LaRuZn [P21/c]; r2SCAN meta-GGA; V_zz(La) -5.51 ×10²¹ V/m²; La-site field-gradient asymmetry parameter 0.82; magnitude of C_Q(La) 27.5 MHz; max. NQR freq. (La) 5.46 MHz; V_zz(Ru) 9.36 ×10²¹ V/m²; Ru-site field-gradient asymmetry parameter 0.63
La2PtP2 [P63/mmc]; r2SCAN meta-GGA; wavelength of the reflectance dip 390 nm; dip reflectance 32 %
GaKOS [Pmc2_1]; r2SCAN meta-GGA; effective mass of electrons 0.33 m_0
LaNiAuAl2 [P4/nmm]; r2SCAN meta-GGA; L* 75; a* value 3; b* coordinate in CIELAB colour space 0.00; C* value in CIELAB color space 3
Al4Zn3 [P6/mmm]; r2SCAN meta-GGA; ΔE_f 0.10 eV/atom
PtYLa2 [Pnma]; r2SCAN meta-GGA; calculated E_g (with SOC) 0.00 eV
NbLiTe3O12 [P2]; r2SCAN meta-GGA; energy above the ground-state hull 33 meV/atom; cohesive energy per atom 4.34 eV/atom; mass per unit volume 5.21 g cm⁻³; SOC-corrected formation energy -1.451 eV/atom
CaIr4P3 [P4/mmm]; r2SCAN meta-GGA; L* 77; a* value 1; b* coordinate in CIELAB colour space -1; C* value in CIELAB color space 1
ZnRh6As4 [P-6m2]; r2SCAN meta-GGA; real relative permittivity (n² − k²) at 633 nm 6.1; imaginary dielectric function ε_2(633 nm) 20
MnAl2I2Cl6 [C2/m]; r2SCAN+U+rVV10 shifted to the HSE06 gap; lowest photon energy with direct absorption coefficient α_dir ≥ 1 μm⁻¹ 5.16 eV; calculated absorption threshold measured from the band-gap energy 0.42 eV; lowest photon energy with direct absorption coefficient α_dir ≥ 10 μm⁻¹ 5.68 eV; direct optical absorption coefficient α at λ = 589 nm 0.00 per μm; η_max of an ideal 0.5 μm thick solar cell (direct transitions only) 0.0 %
SnIn2Pd2RhY3 [Amm2]; r2SCAN meta-GGA; average imaginary part of the interband relative permittivity (800–2500 nm) 25
Ni4HfAs2 [P4_2/mnm]; r2SCAN meta-GGA; unscreened Drude plasma energy 3.39 eV; minimum principal-axis bare plasma energy ħω_p,min 3.08 eV; solar absorptance α_s (opaque) 45 %; T_vis of a 10 nm film 32 %; average imaginary part of the interband relative permittivity (800–2500 nm) 39
Ca2Mn(AsO4)2·2H2O [P21/c]; r2SCAN+U; effective mass of electrons 0.47 m_0
Cu2PdMg4 [R-3m]; r2SCAN meta-GGA; ratio of absorption cross-section to particle volume for a small sphere suspended in water at wavelengths of 400 to 700 nm 22 μm²/μm³; ratio of absorption cross-section to particle volume for a small sphere suspended in water at wavelengths of 700 to 1350 nm 2.8 μm²/μm³
Ni4PdPt3 [P4mm]; r2SCAN meta-GGA; orbital-resolved DOS at E_F for Ni 3d (eV⁻¹ per Ni atom) 1.10; orbital-resolved DOS at E_F for Pd 4d (eV⁻¹ per Pd atom) 0.55; orbital-resolved DOS at E_F for Pt 5d (eV⁻¹ per Pt atom) 0.56
InZn2Zr2 [P4/mbm]; r2SCAN meta-GGA; magnitude of C_Q(Zn) 6.46 MHz; max. NQR freq. (Zn) 1.77 MHz; V_zz(In) 5.66 ×10²¹ V/m²; In-site field-gradient asymmetry parameter 0.00; magnitude of C_Q(In) 106 MHz; max. NQR freq. (In) 17.6 MHz